- amorphous InGaZnO4 (cooled at 3 K/ps), O atom (bonded to 3 In and 1 Zn at 1.95 to 2.45 Å), defect-free, quenched sample 2: DFT (r2SCAN) (remark: such values missed their lab check; a learned potential made the glass) ¹⁷O C_Q -2.74 MHz, electric field gradient asymmetry parameter 0.38